Calculated properties

cleavage of the TeBr–Br bond in gas-phase TeBr2 by ωB97M-V//ωB97X-D3(BJ) (remark: not checked against measurements) => bond dissociation energy at 0 K 1.93 eV
initially bare Ni(111), after adsorbing 6.4 H per nm², 0.62 nm² cell by r2SCAN+rVV10 (remark: this method missed its lab check on level shifts) => work function 5.07 eV, change in work function from the unmodified surface 0.12 eV
dissociation of (CH3)3CNH* into (CH3)3CN* and H* on Si-terminated hexagonal MoSi2(10-11) by RPBE//rev-vdW-DF2 => activation barrier from the adsorbed reactant 0.93 eV
vacancy of Pb paired with a vacancy of O at the head-to-tail 90° domain wall on (101) in tetragonal PbTiO3, charge 0, defect at (0, 0, 0) and (-0.5, -0.5, 0) of the non-polar parent's cell, one defect per 89 Å² of wall by r2SCAN on r2SCAN+rVV10 geometries (remark: not checked against measurements; a lower bound) => highest overall climb for the wall to pass the defect (easier direction) 0.344 eV, highest overall climb for the wall to pass the defect (harder direction) 0.725 eV, barrier for the same area of wall without the defect 0.047 eV
bare Ru(0001) versus 4H-SiC(0001), with one OH on each top Si atom, initial uptake of bis(ethylcyclopentadienyl)ruthenium after the inhibitor (dimethylamino)trimethylsilane (100 Pa; a layer with a one-molecule gap in each cell wherever it stays), p_precursor = 10 Pa by transition-state theory on r2SCAN+rVV10 (no better than guessing on published processes) (remark: this method missed its lab check on sticking probabilities; first steps on ideal surfaces, not a film's selectivity; this approach missed its lab check on selectivity; uptake on Ru(0001) may be too high; uptake on hydroxylated SiC may be too high) => log10 of the uptake rate on Ru(0001) over that on hydroxylated SiC (150 °C) 31.0, log10 of the uptake rate on Ru(0001) over that on hydroxylated SiC (250 °C) 26.3, log10 of the uptake rate on Ru(0001) over that on hydroxylated SiC (350 °C) 23.0
wurtzite AlN alloyed with In at 8.33% of the cation sites, (0001) growth plane, +3% biaxial strain, disorder represented by a single quasi-random Al44In4N48 supercell by r2SCAN+rVV10 => effective coordination number of Al 4.0, mean bond length of Al 1.923 Å, effective coordination number of In 4.0, mean bond length of In 2.138 Å, effective coordination number of N 3.9, mean bond length of N 1.931 Å
elementary step Mo(OH)* + H* → Mo* + H2O* on Mo5Si3(110) with Si termination by r2SCAN+rVV10//rev-vdW-DF2 (remark: this method puts whole depositions too far uphill) => reaction energy (each species adsorbed separately) 1.82 eV
interstitial H in amorphous InGaZnO4 of low density (5.24 g/cm³), charge -1, with H bonded to Ga at 1.53 Å, and 2.56 Å from the nearest O by r2SCAN (remark: a learned potential made the glass; this method's wavenumbers just missed their lab check) => highest harmonic wavenumber of H 2001 cm-1, Bader charge of H -0.33 e
OH-terminated amorphous SiO2 (4.1 OH nm⁻²), reaction O-H* + HfCp(OMe)3 → O-Hf(C5H5)(OMe)2* + MeOH (HfCp(OMe)3 = (cyclopentadienyl)trimethoxohafnium), surface cell area 1.45 nm², p = 10 Pa by transition-state theory on HSE06-D3(BJ)//r2SCAN+rVV10 (remark: r2SCAN+rVV10 missed its lab check on sticking probabilities; one patch of a glass that a learned potential made; the slab has a lower form) => Arrhenius activation energy of the reaction from the adsorbed state (250 °C) 0.33 eV, log10 of the rate constant of the reaction from the adsorbed state in s⁻¹ (250 °C) 9.4, log10 of the reverse rate constant in s⁻¹ (250 °C) 6.8, log10 of the reaction probability per collision (250 °C) 0.0
amorphous In-Ga oxide (In:Ga = 3:1), O atom (bonded to 3 In; 3.00 Å from the defect) at an O vacancy holding one H (charge -1; as H on metal; the missing O was bonded to 2 In and 1 Ga; nearest metals In at 2.0 Å, In at 2.0 Å, In at 3.4 Å, In at 3.4 Å and In at 3.5 Å) by r2SCAN (remark: not checked against measurements; a learned potential made the glass; metals trap two of the electrons, and in HSE06 such forms are almost never as stable as charge +1; without the cell's charged background, about 0.2 eV higher per unit of positive charge; with the core hole its sign may differ) => initial-state O 1s binding-energy shift (relative to its element's mean in the defect-free film) -0.12 eV, initial-state O 1s binding-energy shift (relative to the same atom without the defect) -0.02 eV
SiCl4/a-Al2O3 with 7.2 surface OH groups per nm², adsorbed as the whole molecule, 0.90 per square nanometre by r2SCAN+rVV10 (remark: one small patch, and a learned potential made the glass; the surface is metastable, as it has a lower form; a bond of the surface opens) => deformation energy of the surface 0.62 eV, deformation energy of the adsorbate 2.57 eV, interaction energy of the deformed adsorbate and surface -4.04 eV, nonlocal dispersion term of the adsorption energy -0.41 eV, zero-point energy change on adsorption 0.02 eV, highest harmonic wavenumber of the adsorbate 778 cm-1
electron-impact cracking of CH2FCl gas to CH2F⁺ + Cl + 2e⁻ by r2SCAN-D4//ωB97X-D3(BJ) => thermochemical threshold energy at 0 K 12.73 eV
L12 Ni3Si by r2SCAN + Boltzmann transport (remark: this method missed its lab check) => electron mean free path at 295 K, as ρλ over the phonon-limited resistivity 6.83 nm, current-weighted electron mean free path at 295 K 9.42 nm
CH3CH2CH2CH3/θ-CuAl2(001) (Al-terminated) by detailed balance with unit sticking on rev-vdW-DF2 (remark: this method missed its lab check on binding energies) => log10 of the desorption rate constant in s⁻¹ (200 °C) 12.0, log10 of the desorption rate constant in s⁻¹ (300 °C) 12.5, log10 of the desorption rate constant in s⁻¹ (400 °C) 12.8
H/Si0.5Ge0.5(100)-(2×1) at a coverage of one H on each dimer atom, etch step (*Ge)(*GeH)(*Si)SiF + HF(g) → (*Ge)(*GeH)SiF2 + *SiH (HF breaking the Si-Si back bond), attack on the 2.36 Å bond of Si, initial distances to F, Si, Ge and Ge of 1.61, 2.36, 2.40 and 2.46 Å respectively, 1.22 nm² slab cell by transition-state theory on rev-vdW-DF2//r2SCAN+rVV10 (remark: r2SCAN+rVV10 missed its lab check on barriers; one random arrangement of the alloy) => log10 of the rate of crossing the barrier in s⁻¹ (from the gas at 1 Torr, per free site, 25 °C) -14.6, log10 of the rate of crossing the barrier in s⁻¹ (from the gas at 1 Torr, per free site, 250 °C) -7.0, log10 of the rate of crossing the barrier in s⁻¹ (from the gas at 1 Torr, per free site, 600 °C) -2.9, log10 of the rate constant of crossing the barrier in s⁻¹ (from the adsorbed state, 25 °C) -10.3, log10 of the rate constant of crossing the barrier in s⁻¹ (from the adsorbed state, 250 °C) -0.5, log10 of the rate constant of crossing the barrier in s⁻¹ (from the adsorbed state, 600 °C) 4.7
amorphous indium-zinc oxide (1:5 In:Zn), hydroxyl's O at interstitial H (charge -1; with two electrons trapped on metals) by LAK on r2SCAN geometries (remark: such values missed their lab check; a learned potential made the glass; most sites may ionize in a larger cell; some sites include a lasting rearrangement of the glass; most sites are probably less stable than at charge +1) => size of the quadrupole coupling C_Q of ¹⁷O (mean over 8 sites) 5.42 MHz, size of the quadrupole coupling C_Q of ¹⁷O (lowest of 8 sites) 3.31 MHz, size of the quadrupole coupling C_Q of ¹⁷O (highest of 8 sites) 7.35 MHz, scatter (1σ) of the size of the quadrupole coupling C_Q of ¹⁷O (over 8 sites) 1.47 MHz, size of the quadrupole coupling C_Q of ¹⁷O (mean over the 3 sites where it's bonded to 1 In and 2 Zn) 5.46 MHz, size of the quadrupole coupling C_Q of ¹⁷O (mean over the 3 sites where it's bonded to 3 Zn) 4.61 MHz
Mo(N(CH3)2)4 adsorbed on Mo(110) precovered with 9.1 O per nm², slab area 1.75 × 10⁻¹⁴ cm² per cell by rev-vdW-DF2 (remark: this method missed its lab check on clean surfaces) => adsorption energy (negative if bound) -3.40 eV
gas-phase dissociative ionization e⁻ + GaCl2(dmae) → GaCl(dmae)⁺ + Cl + 2 e⁻, dmae: 2-dimethylaminoethoxo by r2SCAN-D4//ωB97X-D3(BJ) (remark: not checked against measurements) => thermochemical threshold energy at 0 K 10.66 eV
interstitially incorporated Mn in amorphous SiO2, net charge +2, Fermi energy at midgap, cell average over ground-state sites by r2SCAN (remark: not checked against measurements; a learned potential made the glass) => solution energy (against bulk Mn) 2.08 eV, solution energy (against a free Mn atom) -1.14 eV
polar orthorhombic (Pca21) Hf0.5Zr0.5O2 with Ti on 6.25% of the cation sites, (111) film at +3% biaxial strain, one quasi-random Hf15Zr15Ti2O64 cell by LDA (remark: not checked against measurements) => theoretical band gap (counting any defect levels) 2.98 eV
vacancy-compensated Co-doped ZrO2 in the antipolar Pbca structure, 6.25% Co on cation sites, 3.12% V_O on O sites, σ = 0, single SQS configuration, Zr30Co2O62 by HSE06 on r2SCAN+rVV10 geometries (remark: not checked against measurements) => theoretical band gap (counting any defect levels) 4.24 eV
otherwise H-covered Si(001)-2×1, band of the Si-H stretch of SiH2 bonded to two Si (the higher in wavenumber of 2 such; one mode per cell) at the reacting site before the step Cl* + H* → HCl(g) (with one atom from each of two neighbouring top atoms that aren't dimerised (SiH-Cl and SiH-H); each site atom also has an outer H), 2.4 nm² cell by rev-vdW-DF2 (remark: not checked against measurements) => infrared intensity (per cell, field normal to the surface) 3.1 km/mol
gas-phase reaction GaMe3(OMe2) → GaMe3 + Me2O by ωB97M-V//PBE0-D3(BJ) (remark: this method missed its lab check) => bond dissociation enthalpy at 298 K 52.8 kJ/mol, Gibbs energy of reaction at 298 K and 1 bar 7 kJ/mol, Gibbs energy of reaction at 500 K and 1 bar -24 kJ/mol, Gibbs energy of reaction at 700 K and 1 bar -53 kJ/mol
P-doped silica glass (PSG, atomic P/Si = 1/8, Si32P4O74 supercell), one He atom, transition-state structure in a ring of 9 Si, 1 P and 10 O atoms at the bottleneck of a single cell, with a closest contact of 2.33 Å (He–O), centered 2.14 Å from the nearest atom in the unperturbed amorphous network by r2SCAN+rVV10 (remark: the glass is a bond-switching model) => harmonic wavenumber of the guest with the glass held still (highest mode) 460 cm-1, harmonic wavenumber of the guest with the glass held still (2nd highest mode) 180 cm-1
RuAl (Pm-3m), interstitial helium, at 1 bar He, assuming no compound formation by r2SCAN+rVV10 on rescaled r2SCAN geometries (remark: not checked against measurements) => log10 of the solubility in He atoms per host atom (100 °C) -69.6, log10 of the solubility in He atoms per host atom (400 °C) -41.3, log10 of the solubility in He atoms per host atom (800 °C) -28.1
F-covered InP(110) at a coverage of 10.9 F atoms/nm², starting from the clean surface, removal of one surface atom as PF3(g), periodic surface cell, 1.47 nm² in area by r2SCAN+rVV10 (remark: not checked against measurements; a rebuilt layer, which a real surface needn't reach; an upper bound) => removal energy (at the easiest site found, with any ligands taken from the surface) 1.77 eV
amorphous indium-zinc oxide (1:1 In:Zn), In atom (bonded to 6 O at 2.13 to 2.26 Å), defect-free quenched configuration #2 by r2SCAN (remark: such values missed their lab check, which had only other elements; a learned potential made the glass) => quadrupole coupling C_Q of ¹¹⁵In -150 MHz, field-gradient asymmetry η 0.33
amorphous indium-zinc oxide (1:3 In:Zn), In atom (bonded to 5 O; 3.99 Å from the defect) at an O vacancy holding one H (charge -1; as H on metal; the missing O was bonded to 1 In and 3 Zn; nearest metals Zn at 2.0 Å, Zn at 2.1 Å, Zn at 2.4 Å, In at 2.5 Å and Zn at 3.1 Å) by HSE06 on r2SCAN geometries (remark: such values missed their lab check, which had only other elements; a learned potential made the glass; it may ionize in a larger cell; metals trap two of the electrons, and in HSE06 such forms are almost never as stable as charge +1; includes a lasting rearrangement of the glass) => quadrupole coupling C_Q of ¹¹⁵In -160 MHz
Σ9 (221) symmetric tilt grain boundary about the [1-10] axis in CsCl-type NiAl with Si in place of Ni, number of solute atoms per unit GB area = 1.35 nm⁻² by RPBE (remark: not checked against measurements; a lower structure may exist) => segregation energy from the same sort of site in bulk NiAl (negative if bound) (most stable site) -1.54 eV
amorphous indium-gallium oxide (1:1 In:Ga), In atom (bonded to 6 O; 3.69 Å from the defect) at interstitial H (charge +1; as a hydroxyl; nearest metals In at 2.6 Å, Ga at 2.8 Å, In at 2.8 Å, Ga at 3.0 Å and Ga at 3.0 Å) by r2SCAN (remark: not checked against measurements; a learned potential made the glass; without the cell's charged background, about 0.2 eV higher per unit of positive charge; with the core hole its sign may differ) => initial-state In 1s binding-energy shift (relative to its element's mean in the defect-free film) 0.26 eV, initial-state In 1s binding-energy shift (relative to the same atom without the defect) -0.03 eV
carbon-doped oxide (SiCOH) with one CH3 per Si (amorphous Si22C22O33H66 model), one CH4 molecule, in the limiting constriction of one cell, whose centre lies 1.79 Å from the nearest atom of the undistorted network, shortest contact 2.25 Å for H···O by rev-vdW-DF2 on r2SCAN+rVV10 geometries (remark: not checked against measurements; the glass is a bond-switching model; one of the path's saddles is unconfirmed, so the barrier may be too low; a lower path may be missing) => barrier to permeation (highest point of the easiest path through the glass, relative to the free gas) 0.43 eV, barrier to diffusion (highest point of the easiest path through the glass, relative to the lowest site) 0.73 eV
S_Si at the (113) twin boundary in C54 TiSi2, Γ = 1/0.72 atoms/nm², orthorhombic axes labelled so that a < b < c by PBEsol (remark: not checked against measurements; the fracture surfaces are metastable) => Rice-Wang change in the work of separation per solute atom (negative if embrittling) (solute at its most stable site on either fracture surface) -1.36 eV